Computed values

MoO2Cl2 on an otherwise clean Pd(111) surface, associative (non-dissociative) adsorption at 0.95 nm⁻²
functional: r2SCAN+rVV10
remark: at best metastable, as a reacted form is lower in r2SCAN+rVV10
shortest Mo(adsorbate)-Pd(surface) bond length: 2.52 Å
shortest Cl(adsorbate)-Pd(surface) bond length: 2.38 Å
shortest O(adsorbate)-Pd(surface) bond length: 2.24 Å
largest Δd(Mo-Cl) on adsorption: 0.207 Å
largest Δd(Mo-O) on adsorption: 0.056 Å